Crystal & Case & Method & Remark & Result \\
\hline
the aqueous cleavage of the Si-N bond of SiF3-N(SiH3)2 (a cluster model of silicon nitride) by HF with acetic acid & 3 further explicit waters, etchant at 1 mol/L, its parts already together, associative path & r²SCAN-D4/SMD//B3LYP-D4 & this method missed its lab check & Gibbs free energy of the reactant complex relative to the separated reactants at 25 °C 22.5 kJ mol⁻¹; Gibbs energy of activation for TS1 measured from the separated reactants (Si-F formation and H transfer, 25 °C) 26.4 kJ mol⁻¹; Gibbs free energy at 25 °C of adduct intermediate Int1 referenced to the infinitely separated reactants -6.2 kJ mol⁻¹; relative free energy of the second transition structure (H transfer) at 25 °C, with the sum of the isolated reactants set to zero 16.9 kJ mol⁻¹; free energy of intermediate 2 (an adduct) with respect to the isolated reactants at 25 °C 1.8 kJ mol⁻¹; Gibbs free energy of TS3 (Si-O bond formation) relative to the separated reactants at 25 °C 12.1 kJ mol⁻¹ \\
the aqueous cleavage of the Si-Si bond of SiH2(OH)-SiH2OH (a cluster model of silicon) by water & 3 further explicit waters, in pure water, associative path & r²SCAN-D4/SMD//B3LYP-D4 & this method missed its lab check & Gibbs free energy of the reactant complex relative to the separated reactants at 25 °C 0.6 kJ mol⁻¹; Gibbs free energy at 25 °C of adduct intermediate Int1 referenced to the infinitely separated reactants 81.0 kJ mol⁻¹; Gibbs free energy of TS2 (Si–Si bond cleavage) relative to the separated reactants at 25 °C 104.5 kJ mol⁻¹; G$_{rel}$ of intermediate 2 after bond scission and attachment of a new group to the center (25 °C, reference: separated reactants) 71.4 kJ mol⁻¹; TS3 Gibbs energy vs. free reactants (3 H transfers, 25 °C) 58.6 kJ mol⁻¹; ΔG of the product complex vs. separated reactants (25 °C) -104.8 kJ mol⁻¹ \\
aqueous Ti-O scission with HCl as the etching species (Ti(OH)$_{2}$F-OTi(OH)$_{3}$ cluster for TiO$_{2}$) & 1 M pre-complexed etchant, +3 explicit H2O, new metal-ligand bond forms first & PBE0-D3(BJ)/SMD//B3LYP-D4 & this method missed its lab check; includes the metal's uptake of water; the metal may hold too few waters; forms with a further bridge, which can be much lower, were left out & Gibbs free energy of the reactant complex relative to the separated reactants at 25 °C -18.3 kJ mol⁻¹; G(TS1) − G(separated reactants) for Ti–Cl formation at 25 °C 4.8 kJ mol⁻¹; relative Gibbs energy of intermediate 1 (bond intact, new group other than H2O on the metal center, 25 °C, separated reactants = 0) -20.0 kJ mol⁻¹; relative free energy of the second transition structure (H transfer) at 25 °C, with the sum of the isolated reactants set to zero 4.1 kJ mol⁻¹; ΔG of the second intermediate vs. separated reactants (bond intact, new ligand other than H2O on the metal, 25 °C) 2.3 kJ mol⁻¹; free energy of the third transition state (Ti-O bond breaking) with respect to the isolated reactants at 25 °C 13.8 kJ mol⁻¹ \\
the aqueous cleavage of the Si-N bond of Si(OSiH3)2(OH)-NHSiH3 (a cluster model of silicon oxynitride) by water & 3 further explicit waters, in pure water, associative path & LC-ωPBE-D3(BJ)/SMD//B3LYP-D4 & this method missed its lab check & Gibbs free energy of the reactant complex relative to the separated reactants at 25 °C 11.6 kJ mol⁻¹; G(TS1) − G(separated reactants) for Si–O formation at 25 °C 51.3 kJ mol⁻¹; Gibbs free energy at 25 °C of adduct intermediate Int1 referenced to the infinitely separated reactants 48.8 kJ mol⁻¹; free energy of intermediate 2 (an adduct) with respect to the isolated reactants at 25 °C 81.2 kJ mol⁻¹; relative free energy ΔG of the adduct INT3 at 25 °C with the separated reactants as reference 23.9 kJ mol⁻¹; ΔG of the product complex vs. separated reactants (25 °C) -13.8 kJ mol⁻¹ \\
aqueous-phase scission of the gallium–oxygen bond in Ga(OH)F(H$_{2}$O)-OGa(OH)$_{2}$(H$_{2}$O) (a molecular model for Ga$_{2}$O$_{3}$) by H$_{2}$O$_{2}$ (whose oxygen–oxygen bond stays intact) & with 3 extra explicit water molecules and 1 M etchant, route where the new group first attaches to the metal & LC-ωPBE-D3(BJ)/SMD//B3LYP-D4 & this method missed its lab check; includes the metal's uptake of water; the metal may hold too few waters; forms with a further bridge, which can be much lower, were left out & Gibbs free energy of the reactant complex relative to the separated reactants at 25 °C 2.7 kJ mol⁻¹; G(TS1) − G(separated reactants) for Ga–O formation at 25 °C 15.3 kJ mol⁻¹; intermediate free energy referenced to the free reactants (bond not yet broken, entering group other than water bonded to the metal, 25 °C) 10.0 kJ mol⁻¹; ΔG of TS2 vs. separated reactants (Ga–O cleavage, 25 °C) 48.0 kJ mol⁻¹; ΔG of the product complex vs. separated reactants (25 °C) 16.9 kJ mol⁻¹ \\
aqueous-phase Si–H scission by HF$_{2}$⁻ in the SiH(SiH$_{3}$)$_{2}$-H cluster model of Si & 1 further explicit water, etchant at 1 mol/L, associative path & DLPNO-CCSD(T)/CBS//B3LYP-D4 plus ωB97M-V/SMD solvation & this method missed its lab check; with so few waters the separated reactants lie too high, so the etchant seems too reactive & Gibbs free energy of the reactant complex relative to the separated reactants at 25 °C 35.8 kJ mol⁻¹; G(TS1) − G(separated reactants) for Si–F formation at 25 °C 75.3 kJ mol⁻¹; free energy of the adduct intermediate relative to the isolated reactants at 25 °C 69.7 kJ mol⁻¹; Gibbs energy of the second transition state relative to the separated reactants (Si-F forms, Si-H breaks and H transfer, 25 °C) 88.4 kJ/mol; ΔG of the product complex vs. separated reactants (25 °C) -41.4 kJ mol⁻¹ \\
HF$_{2}$⁻-mediated Si–N bond breaking in the Si(NH$_{2}$)(OH)$_{2}$-N(SiH$_{3}$)$_{2}$ cluster model of silicon nitride in water & 1 M etchant, 3 more waters treated explicitly, associative channel & ωB97M-V/C-PCM//B3LYP-D4 & this method missed its lab check & Gibbs free energy of the reactant complex relative to the separated reactants at 25 °C 23.6 kJ mol⁻¹; G(TS1) − G(separated reactants) for Si–F formation at 25 °C 50.2 kJ mol⁻¹; Gibbs free energy at 25 °C of adduct intermediate Int1 referenced to the infinitely separated reactants -2.2 kJ mol⁻¹; relative free energy of TS2 at 25 °C (Si-F bond formation, separated reactants taken as zero) 26.9 kJ mol⁻¹; free energy of intermediate 2 (an adduct) with respect to the isolated reactants at 25 °C -19.7 kJ mol⁻¹; relative free energy ΔG of the adduct INT3 at 25 °C with the separated reactants as reference 40.8 kJ mol⁻¹ \\
aqueous cleavage of the B-O bond of B(OH)2-OH by H2O2 (keeping its O-O bond) & 1 M etchant, 3 more waters treated explicitly, associative channel & LC-ωPBE-D3(BJ)/SMD//B3LYP-D4 & this method missed its lab check & Gibbs free energy of the reactant complex relative to the separated reactants at 25 °C 26.8 kJ mol⁻¹; Gibbs free energy at 25 °C of adduct intermediate Int1 referenced to the infinitely separated reactants 61.2 kJ mol⁻¹; free energy of intermediate 2 (an adduct) with respect to the isolated reactants at 25 °C 49.6 kJ mol⁻¹; free energy of the third transition state (B-O bond breaking) with respect to the isolated reactants at 25 °C 59.5 kJ mol⁻¹; ΔG of the product complex vs. separated reactants (25 °C) 32.9 kJ mol⁻¹ \\
hydrolysis of the Si-Si bond in Si(SiH$_{3}$)$_{2}$(OH)-SiH$_{3}$ (a cluster model of silicon) in aqueous solution & in neat water with 4 additional explicit waters, associative route & LC-ωPBE-D3(BJ)/SMD//B3LYP-D4 & this method missed its lab check & Gibbs free energy of the reactant complex relative to the separated reactants at 25 °C 19.2 kJ mol⁻¹; free energy of activation from the separated reactants to the first transition state at 25 °C (Si–O bond formation with 2 hydrogen transfers) 100.1 kJ mol⁻¹; Gibbs free energy at 25 °C of adduct intermediate Int1 referenced to the infinitely separated reactants 99.1 kJ mol⁻¹; free energy of intermediate 2 (an adduct) with respect to the isolated reactants at 25 °C 106.4 kJ mol⁻¹; Gibbs energy of the third transition state relative to the separated reactants (Si-Si breaks and H transfer, 25 °C) 114.2 kJ/mol; free energy of the third intermediate, with the bond cleaved and a new group attached to the centre, with respect to the isolated reactants at 25 °C 108.5 kJ mol⁻¹ \\
Zr-N bond breaking by aqueous HCl etchant on surface-oxidized Zr nitride (surface cluster model Zr(OH)$_{3}$-NHZr(OH)$_{3}$) & 1 M pre-complexed etchant, +3 explicit H2O, new metal-ligand bond forms first & ωB97M-V/SMD//B3LYP-D4 & this method missed its lab check; includes the metal's uptake of water; the metal may hold too few waters; forms with a further bridge, which can be much lower, were left out & Gibbs free energy of the reactant complex relative to the separated reactants at 25 °C -177.5 kJ mol⁻¹; G(TS1) − G(separated reactants) for Zr–Cl formation at 25 °C -153.8 kJ mol⁻¹; intermediate free energy referenced to the free reactants (bond not yet broken, entering group other than water bonded to the metal, 25 °C) -192.7 kJ mol⁻¹; ΔG of the product complex vs. separated reactants (25 °C) -236.2 kJ mol⁻¹ \\
Si–Si bond cleavage by aqueous OH⁻ at the (100)-like SiH$_{2}$-Si edge site of the H-terminated Si10 cage cluster & 1 M etchant, 3 more waters treated explicitly, associative channel & ωB97M-V/C-PCM//B3LYP-D4 & this method missed its lab check & Gibbs free energy of the reactant complex relative to the separated reactants at 25 °C 38.4 kJ mol⁻¹; G(TS1) − G(separated reactants) for Si–O formation at 25 °C 45.2 kJ mol⁻¹; Gibbs free energy at 25 °C of adduct intermediate Int1 referenced to the infinitely separated reactants 15.2 kJ mol⁻¹; Gibbs free energy of TS2 (Si–Si bond cleavage) relative to the separated reactants at 25 °C 42.6 kJ mol⁻¹; G$_{rel}$ of intermediate 2 after bond scission and attachment of a new group to the center (25 °C, reference: separated reactants) 9.6 kJ mol⁻¹; Gibbs free energy of TS3 (H transfer) relative to the separated reactants at 25 °C 25.8 kJ mol⁻¹ \\
cleavage of the In–O bond by the oxygen atom of NH$_{2}$OH in an In(OH)$_{2}$(H$_{2}$O)-OIn(OH)$_{2}$(H$_{2}$O) cluster representing In$_{2}$O$_{3}$ in water & with 3 extra explicit water molecules and 1 M etchant, route where the new group first attaches to the metal & LC-ωPBE-D3(BJ)/SMD//B3LYP-D4 & this method missed its lab check; includes the metal's uptake of water; the metal may hold too few waters; forms with a further bridge, which can be much lower, were left out & Gibbs free energy of the reactant complex relative to the separated reactants at 25 °C -23.6 kJ mol⁻¹; G(TS1) − G(separated reactants) for In–O formation at 25 °C -4.4 kJ mol⁻¹; relative Gibbs energy of intermediate 1 (bond intact, new group other than H2O on the metal center, 25 °C, separated reactants = 0) -27.1 kJ mol⁻¹; ΔG of the second intermediate vs. separated reactants (bond intact, new ligand other than H2O on the metal, 25 °C) -35.8 kJ mol⁻¹; free energy of the third transition state (In-O bond breaking) with respect to the isolated reactants at 25 °C -7.6 kJ mol⁻¹; ΔG of the product complex vs. separated reactants (25 °C) -14.0 kJ mol⁻¹ \\
wet-etch step in which aqueous OH⁻ breaks the Si-O bond of the SiO$_{2}$ cluster model Si(OH)$_{3}$-OSiH$_{3}$ & no further explicit waters, etchant at 1 mol/L, associative path & r²SCAN-D4/SMD//B3LYP-D4 & this method missed its lab check; with so few waters the separated reactants lie too high, so the etchant seems too reactive & Gibbs free energy of the reactant complex relative to the separated reactants at 25 °C -59.7 kJ mol⁻¹; G(TS1) − G(separated reactants) for Si–O formation at 25 °C -4.0 kJ mol⁻¹; free energy of the adduct intermediate relative to the isolated reactants at 25 °C -49.6 kJ mol⁻¹; ΔG of TS2 vs. separated reactants (Si–O cleavage, 25 °C) -29.5 kJ mol⁻¹; ΔG of the product complex vs. separated reactants (25 °C) -62.4 kJ mol⁻¹ \\
the aqueous cleavage of the Si-O bond of Si(OH)3-OSiH3 (a cluster model of SiO2) by HO2⁻ (keeping its O-O bond) & 3 further explicit waters, etchant at 1 mol/L, associative path & DLPNO-CCSD(T)/CBS//B3LYP-D4 plus ωB97M-V/SMD solvation & this method missed its lab check & Gibbs free energy of the reactant complex relative to the separated reactants at 25 °C -16.4 kJ mol⁻¹; G(TS1) − G(separated reactants) for Si–O formation at 25 °C 21.7 kJ mol⁻¹; free energy of the adduct intermediate relative to the isolated reactants at 25 °C 5.1 kJ mol⁻¹; ΔG of TS2 vs. separated reactants (Si–O cleavage, 25 °C) 51.8 kJ mol⁻¹; ΔG of the product complex vs. separated reactants (25 °C) 9.4 kJ mol⁻¹ \\
aqueous oxidation of the Si-Si bond of Si(OH)3-SiH2BH3⁻ (a cluster model of boron-doped silicon) by peracetic acid & single-step oxidation in 1 M etchant, 3 extra water molecules treated explicitly & ωB97M-V/SMD//B3LYP-D4 & this method missed its lab check & Gibbs free energy of the reactant complex relative to the separated reactants at 25 °C 14.2 kJ mol⁻¹; Gibbs energy of the transition state relative to the separated reactants (2 Si-O bonds form, Si-Si breaks, O-O breaks and 2 H transfers, 25 °C) 97.0 kJ/mol; ΔG of the product complex vs. separated reactants (25 °C) -543.1 kJ mol⁻¹ \\
the aqueous cleavage of the Si-O bond of Si(OSi(OH)3)2F-OSi(OH)3 (a cluster model of SiO2) by water (helped by H3PO4) & 3 further explicit waters, etchant at 1 mol/L, associative path & r²SCAN-D4/SMD//B3LYP-D4 & this method missed its lab check & Gibbs free energy of the reactant complex relative to the separated reactants at 25 °C -3.9 kJ mol⁻¹; Gibbs free energy at 25 °C of adduct intermediate Int1 referenced to the infinitely separated reactants 47.7 kJ mol⁻¹; free energy of intermediate 2 (an adduct) with respect to the isolated reactants at 25 °C 57.3 kJ mol⁻¹; relative free energy ΔG of the adduct INT3 at 25 °C with the separated reactants as reference 51.5 kJ mol⁻¹; Gibbs free energy of the fourth transition state (Si-O bond cleavage) relative to the separated reactants at 25 °C 52.9 kJ mol⁻¹; ΔG of the product complex vs. separated reactants (25 °C) 24.9 kJ mol⁻¹ \\
aqueous cleavage of the Hf-O bond of Hf(OH)3-OY(OH)2(H2O) (a cluster model of doped or mixed HfO2) by OH⁻ & 3 additional explicit water molecules, 1 M etchant, hydrolysis & PBE0-D3(BJ)/SMD//B3LYP-D4 & this method missed its lab check; includes the metal's uptake of water; the metal may hold too few waters; forms with a further bridge, which can be much lower, were left out & Gibbs free energy of the reactant complex relative to the separated reactants at 25 °C -100.3 kJ mol⁻¹; relative Gibbs free energy of the Hf–O cleavage TS at 25 °C (separated reactants = 0) -43.7 kJ mol⁻¹; ΔG of the product complex vs. separated reactants (25 °C) -57.3 kJ mol⁻¹ \\
the aqueous cleavage of the Ga-N bond of Ga(OH)2(H2O)-NHGa(OH)2(H2O) (a cluster model of GaN) by oxalic acid & 3 further explicit waters, etchant at 1 mol/L, a path on which the metal first binds the new group & r²SCAN-D4/SMD//B3LYP-D4 & this method missed its lab check; includes the metal's uptake of water; the metal may hold too few waters; forms with a further bridge, which can be much lower, were left out & Gibbs free energy of the reactant complex relative to the separated reactants at 25 °C -19.3 kJ mol⁻¹; relative Gibbs energy of intermediate 1 (bond intact, new group other than H2O on the metal center, 25 °C, separated reactants = 0) -32.0 kJ mol⁻¹; relative free energy of TS2 at 25 °C (Ga-O bond formation, separated reactants taken as zero) -20.7 kJ mol⁻¹; ΔG of the second intermediate vs. separated reactants (bond intact, new ligand other than H2O on the metal, 25 °C) -71.3 kJ mol⁻¹; ΔG of the product complex vs. separated reactants (25 °C) -98.6 kJ mol⁻¹ \\
the aqueous oxidation of the Si-Ge bond of SiH2F-GeH3 (a cluster model of SiGe) by H2O2 & 3 further explicit waters, etchant at 1 mol/L, multistep oxidation & ωB97M-V/C-PCM//B3LYP-D4 & this method missed its lab check & Gibbs free energy of the reactant complex relative to the separated reactants at 25 °C 23.2 kJ mol⁻¹; free energy of activation from the separated reactants to the first transition state at 25 °C (Si–O bond formation with 2 hydrogen transfers) 57.5 kJ mol⁻¹; free energy of the adduct intermediate relative to the isolated reactants at 25 °C 53.3 kJ mol⁻¹; Gibbs energy of the second transition state relative to the separated reactants (Ge-O forms, Si-Ge breaks, O-O breaks and 2 H transfers, 25 °C) 90.6 kJ/mol; ΔG of the product complex vs. separated reactants (25 °C) -429.2 kJ mol⁻¹ \\
aqueous oxidation of the Si-Si bond of SiH(SiH3)2-SiH3 (a cluster model of silicon) by H2O2 with F⁻ & multi-step oxidation pathway, 3 extra explicit waters, 1 mol L⁻¹ pre-associated etchant & PBE0-D3(BJ)/SMD//B3LYP-D4 & this method missed its lab check & Gibbs free energy of the reactant complex relative to the separated reactants at 25 °C 25.3 kJ mol⁻¹; ΔG (separated reactants → intermediate, bond uncleaved, T = 25 °C) 71.6 kJ mol⁻¹; G(TS2) − G(separated reactants) for Si–O bond making, Si–Si and O–O bond breaking and H transfer at 25 °C 94.8 kJ mol⁻¹; ΔG of the product complex vs. separated reactants (25 °C) -435.3 kJ mol⁻¹ \\
the aqueous cleavage of the Si-O bond of Si(OSiH3)2F-OSiH3 (a cluster model of SiO2) by H2F3⁻ & 3 further explicit waters, etchant at 1 mol/L, associative path & ωB97M-V/C-PCM//B3LYP-D4 & this method missed its lab check & Gibbs free energy of the reactant complex relative to the separated reactants at 25 °C 36.1 kJ mol⁻¹; Gibbs energy of activation for TS1 measured from the separated reactants (Si-F formation and H transfer, 25 °C) 58.8 kJ mol⁻¹; free energy of the adduct intermediate relative to the isolated reactants at 25 °C 23.0 kJ mol⁻¹; free energy of the second transition state (Si–O bond breaking and 2 hydrogen transfers) with respect to the isolated reactants at 25 °C 52.0 kJ mol⁻¹; ΔG of the product complex vs. separated reactants (25 °C) 12.4 kJ mol⁻¹ \\
the aqueous cleavage of the Si-Ge bond of Si(SiH3)2(OH)-GeH3 (a cluster model of SiGe) by water & 3 further explicit waters, in pure water, direct path with no adduct & ωB97M-V/C-PCM//B3LYP-D4 & this method missed its lab check & Gibbs free energy of the reactant complex relative to the separated reactants at 25 °C 15.5 kJ mol⁻¹; relative Gibbs energy ΔG of the intermediate (bond cleaved, incoming group bound to the central atom, 25 °C, separated reactants as zero) 81.2 kJ mol⁻¹; ΔG of the product complex vs. separated reactants (25 °C) -57.4 kJ mol⁻¹ \\
aqueous cleavage of the Si-Si bond of SiF-Si at a corner of a ten-atom cage cut from silicon and capped with H, as on a (111) face (a cluster model of silicon) by F⁻ & 1 M etchant, 3 more waters treated explicitly, associative channel & ωB97M-V/SMD//B3LYP-D4 & this method missed its lab check & Gibbs free energy of the reactant complex relative to the separated reactants at 25 °C 34.8 kJ mol⁻¹; Gibbs free energy at 25 °C of adduct intermediate Int1 referenced to the infinitely separated reactants 22.4 kJ mol⁻¹; G$_{rel}$ of intermediate 2 after bond scission and attachment of a new group to the center (25 °C, reference: separated reactants) 55.3 kJ mol⁻¹; free energy of the third intermediate, with the bond cleaved and a new group attached to the centre, with respect to the isolated reactants at 25 °C 59.3 kJ mol⁻¹; ΔG‡ of TS4 (H transfer) measured from the separated reactants at 25 °C 60.9 kJ mol⁻¹; ΔG of the product complex vs. separated reactants (25 °C) -74.0 kJ mol⁻¹ \\
reaction of the F⁻ anion with Si(OH)$_{3}$–NHCH$_{3}$ (model compound for SiCN) that cleaves the Si–N linkage in water & 1 M etchant, 3 more waters treated explicitly, associative channel & ωB97M-V/C-PCM//B3LYP-D4 & this method missed its lab check & Gibbs free energy of the reactant complex relative to the separated reactants at 25 °C 28.5 kJ mol⁻¹; G(TS1) − G(separated reactants) for Si–F formation at 25 °C 43.2 kJ mol⁻¹; Gibbs free energy at 25 °C of adduct intermediate Int1 referenced to the infinitely separated reactants 34.6 kJ mol⁻¹; relative free energy of the second transition structure (H transfer) at 25 °C, with the sum of the isolated reactants set to zero 34.5 kJ mol⁻¹; free energy of intermediate 2 (an adduct) with respect to the isolated reactants at 25 °C 14.4 kJ mol⁻¹; Gibbs free energy of TS3 (H transfer) relative to the separated reactants at 25 °C 25.0 kJ mol⁻¹ \\